Within DFT (r2SCAN), Zr2Ni2In (P4/mbm) is found to have a L* value of 78, a CIELAB a* (+ red, − green) of -1, a yellowness (b*) of 1 and a CIE 1976 a,b chroma of 2.
Within DFT (r2SCAN), Ni3 Rh1 Sc2 (R$\bar{3}$m) is found to have a L* value of 84, a CIELAB a* (+ red, − green) of -2, a yellowness (b*) of 4 and a CIE 1976 a,b chroma of 4.
Within DFT (r2SCAN), RuCuGa2 (Cmme) is found to have a L* value of 73, a CIELAB a* (+ red, − green) of 0.00, a yellowness (b*) of -2 and a CIE 1976 a,b chroma of 3.
Within DFT (r2SCAN), Au2 Cu5 Pt2 (C2/m) is found to have a L* value of 82, a CIELAB a* (+ red, − green) of 1, a yellowness (b*) of 5 and a CIE 1976 a,b chroma of 5.
Within r2SCAN+rVV10, Bi1 S1 Y2 (R$\bar{3}$m) is found to have a L* value of 64, a CIELAB a* (+ red, − green) of 2, a yellowness (b*) of -8 and a CIE 1976 a,b chroma of 8.
Within DFT (r2SCAN), Er4RhIn (F-43m) is found to have a L* value of 75, a CIELAB a* (+ red, − green) of 0.00, a yellowness (b*) of -8 and a CIE 1976 a,b chroma of 8.
Within DFT (r2SCAN), Ge2 Pt1 Sr2 (C2/m) is found to have a L* value of 73, a CIELAB a* (+ red, − green) of -1, a yellowness (b*) of 5 and a CIE 1976 a,b chroma of 5.
Pt5 Si1 (C2/m) was studied in DFT (r2SCAN), where its L* value equals 83, its CIELAB a* (+ red, − green) equals 0.00, its yellowness (b*) equals 6 and its CIE 1976 a,b chroma equals 6.
Sc2GaSb (Cmcm) was studied in DFT (r2SCAN), where its L* value equals 74, its CIELAB a* (+ red, − green) equals -1, its yellowness (b*) equals 6 and its CIE 1976 a,b chroma equals 6.
Within DFT (r2SCAN), Ni4 Y1 Zn2 (I4/mmm) is found to have a L* value of 83, a CIELAB a* (+ red, − green) of -1, a yellowness (b*) of 2 and a CIE 1976 a,b chroma of 3.
As6 Ti1 Y5 (C2/m) was studied in DFT (r2SCAN), where its L* value equals 69, its CIELAB a* (+ red, − green) equals 1, its yellowness (b*) equals -1 and its CIE 1976 a,b chroma equals 1.
Within DFT (r2SCAN), B2 Ca2 Pd7 Sr1 (R$\bar{3}$m) is found to have a L* value of 80, a CIELAB a* (+ red, − green) of -3, a yellowness (b*) of 6 and a CIE 1976 a,b chroma of 7.